- MgHf3N4 [Pm-3m], (100) surface: r2SCAN (remark: on the MgHfN2 side of (100), with the saddle 0.75 eV below the gas) r2SCAN activation energy for H2O dissociation from the gas phase 0.00 eV
- SrO3 [Aea2], point defect N_O: the study of a defect in HSE06 (with r2SCAN's lattice and size correction) depth of the defect donor level from the conduction band edge (HSE06 hybrid functional) 3.50 eV, defect acceptor charge transition level (CTL) relative to E_V from the HSE06 hybrid functional 3.07 eV, deepest defect energy level above the VBM or below the CBM, whichever is closer (DFT-HSE06) 1.53 eV
- VSe2I2 [C2/m]: r2SCAN interlayer slip barrier per unit area 0.28 meV/Å^2, interlayer sliding barrier (at the harder gap if there are two) 0.28 meV/Å^2
- CdInSbTe [R3m], point defect V_Te⁰, tellurium chemical potential at its upper limit: r2SCAN+rVV10 E_f 2.73 eV